With TASK, we obtain for interstitial O near SiO2 on the (0001)/(000-1) faces of 4H-SiC, model 3 (2.8 Å into the amorphous SiO2 from interface 1, the Si face, (0001), of 4H-SiC against SiO2, bonded to 2 Si at charge 0, bonded to 2 Si at charge -2) (remark: one site in one model; the same calculation in HSE06 missed its lab check) an Et − Ev (-1/-2), 4H-SiC of 1.83 eV.